RhTi$_4$N$_3$ in No. 194 (partner: Ti(0001), face: (0 0 1)) was studied in a learned potential, on a structure that it relaxed and DFT didn't, where its ML force field W$_{adh}$ for the interface with Ti(0001) (MLFF-optimised structure, not re-optimised by DFT) equals 4.92 J/m2 and its MLIP wetting ratio with Ti(0001) (MLIP-relaxed structure, no DFT relaxation) equals 1.04.
Within r²SCAN+rVV10, In5BiSe in P-3m1 is found to have a mean atomic volume of 29.8 Å³ per atom.
BiCu$_2$O$_3$ in No. 139 was studied in r²SCAN+rVV10, where its maximum local magnetic moment equals 0.38 Bohr magnetons, its volume magnetization μ$_{0M}$ equals 0.00 T, its absolute spin polarisation at the Fermi level equals 0.00 % and its ferromagnetic stabilization energy relative to the lowest competing magnetic order equals -22.6 meV per magnetic atom.
Within r2SCAN, reidite (ZrSiO4) in I41/a is found to have a crystallographic density D$_x$ of 5.15 g/cm3, a formation energy ΔE$_{cp}$ relative to the most competing phases of 69 meV atom⁻¹ and an E$_{coh}$ of 6.97 eV/atom. Experimentally, it has a density of 5.19 g/cm³ (scheelite type).
KCu$_2$Cl$_4$F in No. 2 was studied in r²SCAN+rVV10, where its mean atomic volume equals 22.2 Å³ per atom.
Within r²SCAN+rVV10, WSbO5 in P-1 is found to have a net magnetization of 0.00 μ_B/atom.
NiRuTaTe$_2$ in No. 62 was studied in r²SCAN+rVV10, where its calculated E$_g$ equals 0.00 eV.
Sc$_2$Re in No. 166 was studied in r2SCAN, where its maximum local magnetic moment equals 0.34 Bohr magnetons, its volume magnetization μ$_{0M}$ equals 0.17 T, its absolute spin polarisation at the Fermi level equals 6 % and its ferromagnetic stabilization energy relative to the lowest competing magnetic order equals 5 meV per magnetic atom.
Within r2SCAN, Lu$_2$MoFe$_3$ in No. 166 is found to have a mean atomic volume of 16.5 Å³ per atom.
Within MS2, half-Heusler YNiBi is found to have a calculated direct band gap of 0.77 eV.
Ru7C in P-3m1 was studied in r2SCAN, where its crystallographic density D$_x$ equals 11.92 g/cm3, its formation energy ΔE$_{cp}$ relative to the most competing phases equals 67 meV atom⁻¹, its E$_{coh}$ equals 6.39 eV/atom and its DOS at E$_F$ equals 0.68 per eV per atom.
Within r2SCAN, LiB$_2$C$_5$N in No. 44 is found to have a modulus of rigidity of 89 GPa and a Young's modulus of elasticity of 217 GPa.